HSE06+D3 gives orthorhombic HgBrI [Cmc2_1, #36] (under 2 GPa pressure) an absorption edge at α = 10 μm⁻¹ of 3.630 eV, a reflectivity at 589 nm of 16.07 %, a refractive index at a wavelength of 589 nm of 2.338, a k (589 nm) of 0.000, a refractive index at a wavelength of 193 nm of 2.301 and a k (193 nm) of 1.692. MS-B86bl gives orthorhombic SrBi2S4 (strontium bismuth sulfide) [Cmcm, #63] an absorption edge at α = 10 μm⁻¹ of 2.106 eV, a reflectivity at 589 nm of 40.17 %, a refractive index at a wavelength of 589 nm of 4.409, a k (589 nm) of 0.465, a refractive index at a wavelength of 193 nm of 1.326 and a k (193 nm) of 1.356. MS1 gives trigonal PoBiBr [P3m1, #156] (uniaxial strain ε = +3% along [11-20]) an absorption edge at α = 10 μm⁻¹ of 1.639 eV, a reflectivity at 589 nm of 44.84 %, a refractive index at a wavelength of 589 nm of 4.678, a k (589 nm) of 1.296, a refractive index at a wavelength of 193 nm of 0.690 and a k (193 nm) of 1.188. r2SCAN gives rhombohedral CaLa2TiO6 (calcium lanthanum titanium oxide) [R-3, #148] (constrained to the CaLa2ZrO6 lattice) an absorption edge at α = 10 μm⁻¹ of 3.844 eV, a reflectivity at 589 nm of 14.89 %, a refractive index at a wavelength of 589 nm of 2.256, a k (589 nm) of 0.000, a refractive index at a wavelength of 193 nm of 2.250 and a k (193 nm) of 1.012. When TeO2 (P41212) is measured, the refractive index is 2.27 (at 633 nm). HSE06 gives paratellurite (TeO2) an absorption edge at α = 10 μm⁻¹ of 4.639 eV, a reflectivity at 589 nm of 13.39 %, a refractive index at a wavelength of 589 nm of 2.154, a k (589 nm) of 0.000, a refractive index at a wavelength of 193 nm of 1.992 and a k (193 nm) of 1.172. HSE06 predicts that rhombohedral CaLaBiZrO6 [R3, #146] has an absorption edge at α = 10 μm⁻¹ of 5.191 eV, a reflectivity at 589 nm of 11.98 %, a refractive index at a wavelength of 589 nm of 2.059, a k (589 nm) of 0.000, a refractive index at a wavelength of 193 nm of 2.715 and a k (193 nm) of 0.657. HSE06 gives rhombohedral Ca6W2N6O [R-3, #148] (under 9 GPa pressure) an absorption edge at α = 10 μm⁻¹ of 2.453 eV, a reflectivity at 589 nm of 23.14 %, a refractive index at a wavelength of 589 nm of 2.854, a k (589 nm) of 0.001, a refractive index at a wavelength of 193 nm of 2.273 and a k (193 nm) of 1.406. r²SCAN+rVV10 gives orthorhombic MgCdGe2O4 [Pmm2, #25] an absorption edge at α = 10 μm⁻¹ of 1.681 eV, a reflectivity at 589 nm of 28.56 %, a refractive index at a wavelength of 589 nm of 2.735, a k (589 nm) of 1.168, a refractive index at a wavelength of 193 nm of 1.825 and a k (193 nm) of 0.951. HSE06+D3 gives orthorhombic InSeCl [Pmmn, #59] (constrained to the ScSeCl lattice) an absorption edge at α = 10 μm⁻¹ of 3.552 eV, a reflectivity at 589 nm of 18.18 %, a refractive index at a wavelength of 589 nm of 2.486, a k (589 nm) of 0.032, a refractive index at a wavelength of 193 nm of 2.286 and a k (193 nm) of 1.319. In experiments on CrSi2 (P6222), the refractive index is 0.946 (at 163.1 nm, polycrystalline film, synchrotron ellipsometry). r2SCAN predicts that orthorhombic CrSi2 (chromium silicide) [Fddd, #70] (applied [010]–[100] shear of +1.12%) has an absorption edge at α = 10 μm⁻¹ of 0.979 eV, a reflectivity at 589 nm of 50.27 %, a refractive index at a wavelength of 589 nm of 4.361, a k (589 nm) of 2.517, a refractive index at a wavelength of 193 nm of 2.657 and a k (193 nm) of 3.946. DD-PBE0 gives orthorhombic Sr4TaNbN2O6 [Amm2, #38] an absorption edge at α = 10 μm⁻¹ of 4.050 eV, a reflectivity at 589 nm of 18.77 %, a refractive index at a wavelength of 589 nm of 2.495, a k (589 nm) of 0.264, a refractive index at a wavelength of 193 nm of 2.155 and a k (193 nm) of 1.264. Measurements on Kr (solid, Fm-3m) find a refractive index of 1.367 (at 589 nm, 67 K). r²SCAN+D3(BJ) predicts that cubic Kr [Fm-3m, #225] has an absorption edge at α = 10 μm⁻¹ of 8.703 eV, a reflectivity at 589 nm of 3.317 %, a refractive index at a wavelength of 589 nm of 1.445, a k (589 nm) of 0.000, a refractive index at a wavelength of 193 nm of 1.556 and a k (193 nm) of 0.000. HSE06 gives trigonal ordered Al0.5Ga0.5N [P-3m1, #164] an absorption edge at α = 10 μm⁻¹ of 5.639 eV, a reflectivity at 589 nm of 16.26 %, a refractive index at a wavelength of 589 nm of 2.352, a k (589 nm) of 0.000, a refractive index at a wavelength of 193 nm of 3.095 and a k (193 nm) of 0.414. rev-vdW-DF2 predicts that trigonal Sn3HfS3Se5 [P3m1, #156] ((0001) plane strained biaxially by -2%) has an absorption edge at α = 10 μm⁻¹ of 1.711 eV, a reflectivity at 589 nm of 39.63 %, a refractive index at a wavelength of 589 nm of 4.043, a k (589 nm) of 1.165, a refractive index at a wavelength of 193 nm of 1.533 and a k (193 nm) of 2.538. MN15 predicts that SrAg2SnS3Se [P21] has an absorption edge at α = 10 μm⁻¹ of 4.211 eV, a reflectivity at 589 nm of 16.52 %, a refractive index at a wavelength of 589 nm of 2.370, a k (589 nm) of 0.000, a refractive index at a wavelength of 193 nm of 2.595 and a k (193 nm) of 1.289. rev-vdW-DF2 gives rhombohedral ordered Hf0.75Ti0.25Se2 [R-3m, #166] (constrained to the Hf3ZrSe8 lattice) an absorption edge at α = 10 μm⁻¹ of 1.188 eV, a reflectivity at 589 nm of 37.24 %, a refractive index at a wavelength of 589 nm of 2.655, a k (589 nm) of 1.887, a refractive index at a wavelength of 193 nm of 1.823 and a k (193 nm) of 1.780. HSE06 gives orthorhombic YbI2 (ytterbium iodide) [Pnnm, #58] (applied [001]–[100] shear of +5.4%) an absorption edge at α = 10 μm⁻¹ of 5.529 eV, a reflectivity at 589 nm of 10.43 %, a refractive index at a wavelength of 589 nm of 1.954, a k (589 nm) of 0.000, a refractive index at a wavelength of 193 nm of 2.698 and a k (193 nm) of 1.066. r2SCAN predicts that monoclinic ZnN6 (zinc nitride) [C2, #5] has an absorption edge at α = 10 μm⁻¹ of 4.313 eV, a reflectivity at 589 nm of 11.47 %, a refractive index at a wavelength of 589 nm of 2.024, a k (589 nm) of 0.000, a refractive index at a wavelength of 193 nm of 1.451 and a k (193 nm) of 2.257. r2SCAN predicts that tetragonal LiBSe2 [I-42d, #122] (uniaxial strain ε = -1% along [001]) has an absorption edge at α = 10 μm⁻¹ of 4.181 eV, a reflectivity at 589 nm of 19.90 %, a refractive index at a wavelength of 589 nm of 2.611, a k (589 nm) of 0.000, a refractive index at a wavelength of 193 nm of 2.602 and a k (193 nm) of 2.467. r2SCAN gives ZnSnO3 [P4/mbm] an absorption edge at α = 10 μm⁻¹ of 3.308 eV, a reflectivity at 589 nm of 14.50 %, a refractive index at a wavelength of 589 nm of 2.222, a refractive index at a wavelength of 193 nm of 2.152 and a k (193 nm) of 0.597. r2SCAN gives monoclinic SnSeO5 [C2/c, #15] an absorption edge at α = 10 μm⁻¹ of 4.120 eV, a reflectivity at 589 nm of 9.867 %, a refractive index at a wavelength of 589 nm of 1.916, a k (589 nm) of 0.000, a refractive index at a wavelength of 193 nm of 2.024 and a k (193 nm) of 0.574. r2SCAN gives SrCu2GeSe4 [P3221] (on the lattice of SrCu2GeS4) an absorption edge at α = 10 μm⁻¹ of 2.048 eV, a reflectivity at 589 nm of 33.91 %, a refractive index at a wavelength of 589 nm of 3.691, a k (589 nm) of 0.577, a refractive index at a wavelength of 193 nm of 2.135 and a k (193 nm) of 1.792. PBEsol predicts that monoclinic MgCs2SiTeSe3 [Cm, #8] has an absorption edge at α = 10 μm⁻¹ of 2.990 eV, a reflectivity at 589 nm of 20.43 %, a refractive index at a wavelength of 589 nm of 2.649, a k (589 nm) of 0.000, a refractive index at a wavelength of 193 nm of 1.753 and a k (193 nm) of 1.897. r2SCAN gives rhombohedral BaSrTl2I6 (barium strontium thallium iodide) [R3, #146] (uniaxial ε_[0001] = +4.5%, ε_⊥ = 0) an absorption edge at α = 10 μm⁻¹ of 4.182 eV, a reflectivity at 589 nm of 11.57 %, a refractive index at a wavelength of 589 nm of 2.031, a k (589 nm) of 0.000, a refractive index at a wavelength of 193 nm of 1.454 and a k (193 nm) of 1.259. HSE06 predicts that rhombohedral KBiSn2O6 (potassium bismuth tin oxide) [R3, #146] (constrained to the KBiTi2O6 lattice) has an absorption edge at α = 10 μm⁻¹ of 5.069 eV, a reflectivity at 589 nm of 11.48 %, a refractive index at a wavelength of 589 nm of 2.025, a k (589 nm) of 0.000, a refractive index at a wavelength of 193 nm of 2.419 and a k (193 nm) of 0.687. RS-DDH gives tetragonal LuScCu2O2Se2 [P4mm, #99] (uniaxial ε_[110] = -4.5%, ε_⊥ = 0) an absorption edge at α = 10 μm⁻¹ of 2.931 eV, a reflectivity at 589 nm of 25.31 %, a refractive index at a wavelength of 589 nm of 3.025, a k (589 nm) of 0.000, a refractive index at a wavelength of 193 nm of 2.867 and a k (193 nm) of 1.545. r2SCAN predicts that orthorhombic BSe [Fmm2, #42] has an absorption edge at α = 10 μm⁻¹ of 3.688 eV, a reflectivity at 589 nm of 22.00 %, a refractive index at a wavelength of 589 nm of 2.767, a k (589 nm) of 0.000, a refractive index at a wavelength of 193 nm of 2.506 and a k (193 nm) of 2.673. HSE06 predicts that Cu2InAlSSe3 [P1] has an absorption edge at α = 10 μm⁻¹ of 2.960 eV, a reflectivity at 589 nm of 22.64 %, a refractive index at a wavelength of 589 nm of 2.793, a k (589 nm) of 0.235, a refractive index at a wavelength of 193 nm of 2.349 and a k (193 nm) of 1.623. HSE06 predicts that orthorhombic Mg3GeS2Se2 [Cmmm, #65] has an absorption edge at α = 10 μm⁻¹ of 2.883 eV, a reflectivity at 589 nm of 26.73 %, a refractive index at a wavelength of 589 nm of 3.141, a k (589 nm) of 0.000, a refractive index at a wavelength of 193 nm of 2.323 and a k (193 nm) of 1.898. B3PW91 predicts that hexagonal CaBi2HfO6 (calcium bismuth hafnium oxide) [P-6m2, #187] has an absorption edge at α = 10 μm⁻¹ of 4.146 eV, a reflectivity at 589 nm of 16.11 %, a refractive index at a wavelength of 589 nm of 2.341, a k (589 nm) of 0.012, a refractive index at a wavelength of 193 nm of 2.619 and a k (193 nm) of 0.810. PBEsol gives rhombohedral LuSc3O6 (lutetium scandium oxide) [R-3, #148] an absorption edge at α = 10 μm⁻¹ of 4.412 eV, a reflectivity at 589 nm of 14.56 %, a refractive index at a wavelength of 589 nm of 2.234, a k (589 nm) of 0.000, a refractive index at a wavelength of 193 nm of 2.311 and a k (193 nm) of 0.944. LAK gives rhombohedral RaPtCl6 (radium platinum chloride) [R-3m, #166] ((0001) plane strained biaxially by +1.5%) an absorption edge at α = 10 μm⁻¹ of 2.939 eV, a reflectivity at 589 nm of 14.76 %, a refractive index at a wavelength of 589 nm of 2.248, a k (589 nm) of 0.001, a refractive index at a wavelength of 193 nm of 1.332 and a k (193 nm) of 0.535.